Calculated properties

* Ag2CdSnS4 (space group Pm): r2SCAN + SOC (remark: The undoped crystal's own electrons and holes change the coefficient by 10 μV/K or more up to 10²⁰ per cm³ at 300 K, up to 10²⁰ at 600 K and up to 10²⁰ at 900 K, and the second set's often at heavier doping and lower temperature too. Those values, of which some even have their sign reversed, hang on the gap, and on giving electrons and holes the same relaxation time. r2SCAN can close a real gap. HSE06 gives these bands a gap of 0.41 eV) undoped Seebeck coefficient along the third-best conducting direction at 300 K -68 μV K⁻¹, undoped Seebeck coefficient along the third-best conducting direction at 600 K -70 μV K⁻¹, undoped Seebeck coefficient along the third-best conducting direction at 900 K -55 μV K⁻¹
* Nd2Be2SiO7 (space group P-421m): r²SCAN (remark: signs depend on the cell's orientation) electro-optic tensor element r<sub>41</sub> -0.41 pm/V, electro-optic tensor element r<sub>63</sub> -0.34 pm/V